Calculated properties

CsHf4Ti2Si10Te2 (space group Amm2)
functional: r2SCAN+rVV10
formation energy: -0.7 eV/atom

RhCu3H (space group P3m1)
functional: r2SCAN meta-GGA
bulk elastic modulus: 176 GPa

Tb3Ni4P4 (space group Immm), (103) surface, non-spin-polarized
functional: r2SCAN meta-GGA
work function φ: 3.2 eV

VWTe4 (space group Pmn21)
functional: r2SCAN+rVV10
cell volume per atom: 25 Å3/atom

Pd3Se (space group Cmcm)
functional: DFT (PBEsol)
formation energy: -0.2 eV/atom

NaSiSe2 (space group P-1), (10-3) surface
functional: r2SCAN+rVV10
γ_surf: 0.4 J/m^2

La2MgO4 (space group Cmce)
functional: HSE06 hybrid DFT
formation energy: -3.3 eV/atom

Sr8Ca8Y7Ru8O45(BO3) (space group P1)
functional: HSE06 hybrid DFT
theoretical density: 5.13 g/cm3
formation energy with respect to competing phases: 35 meV/atom

MgNi7Sn4O16 (space group R-3m)
functional: HSE06 hybrid DFT
theoretical density: 6.22 g/cm3
formation energy with respect to competing phases: 51 meV/atom

ZnGaGeN3 (space group Cc), oxygen replacing nitrogen
functional: the study of a defect (r2SCAN+rVV10, against HSE06's band edges)
formation energy of the defect with the Fermi level at mid-gap, under growth conditions that favour it: -0.08 eV

ZnGeO3 (zinc metagermanate) (space group C2/m)
functional: DFT (PBEsol)
cell volume per atom: 11 Å3/atom

rock-salt NbC (space group Fm-3m), (100) surface
functional: r2SCAN+rVV10
γ_surf: 1.9 J/m^2
experiment: NbC (Fm-3m): mean surface energy 2.35 J/m²